Computed values

Within transition-state theory on HSE06-D3(BJ)//r2SCAN+rVV10, the reaction O-H* + SiH3Cl → O-SiH3* + HCl (first ligand exchange) on low-cristobalite SiO2(101) carrying 4.9 single (Q³) SiOH groups per 100 Å² (in-plane supercell area of 1.63 nm²) (remark: r2SCAN+rVV10 missed its lab check on barriers) is found to have a decadic logarithm of the rate of passage over the barrier (s⁻¹ per empty site) starting from gas at 1 Torr and 100 °C of -4.9, a decadic logarithm of the rate of passage over the barrier (s⁻¹ per empty site) starting from gas at 1 Torr and 200 °C of -3.6, a decadic logarithm of the rate of passage over the barrier (s⁻¹ per empty site) starting from gas at 1 Torr and 300 °C of -2.8, a decadic logarithm of the rate of passage over the barrier (s⁻¹ per empty site) starting from gas at 1 Torr and 400 °C of -2.1, a log10(k/s⁻¹) from the adsorbed state at 100 °C of 0.5 and a log10(k/s⁻¹) from the adsorbed state at 200 °C of 2.8.